Simulation summary

TaV2P(131) slab in Cmcm, #63; DFT (r2SCAN); electron work function 4.03 eV
La2GeS(100) slab in I4_1/amd, #141; DFT (r2SCAN); electron work function 3.22 eV